First-principles data

* amorphous SiO$_2$ slab carrying 4.1 F atoms per nm² of surface, etch step (*O)SiF3 + CHF3(g) → *OCHF2 + SiF4(g) (CHF3 breaking the last Si-O back bond; once the site has reacted with 2 HF), initial d(Si-F) = 1.56, 1.57, 1.57 Å and d(Si-O) = 1.60 Å at the reacting Si, 1.60 Å bond broken, cell area 1.45 nm²: RPBE//r2SCAN+rVV10 (remark: not checked against measurements; a better way to the gas may need less; one patch of a glass that a learned potential made; one site of one small amorphous model; the surface is metastable, as it has a lower form) E$_{des}$ of the gaseous product -0.36 eV
* a-Si$_3$N$_4$ surface at coverages of 4.3 nm⁻² for NH$_2$ and 4.3 nm⁻² for NH, etch step (*N)2(*NH)Si(NH2) + HF(g) + H2O(g) → (*N)(*NH)SiF(NH2) + *NH + H2O(g) (HF breaking the Si-N back bond (to *N), with H2O as the proton's relay), surface Si with pre-reaction bonds to N of 1.71, 1.71, 1.81 and 1.85 Å, of which the 1.81 Å one breaks, lateral cell area 1.16 nm²: r2SCAN+rVV10 (remark: not checked against measurements; a better way to the gas may need less; its edge-sharing tetrahedra may be unusually reactive; one patch of a glass that a learned potential made; one site of one small amorphous model; the surface is metastable, as it has a lower form) E$_{des}$ of the gaseous product 0.59 eV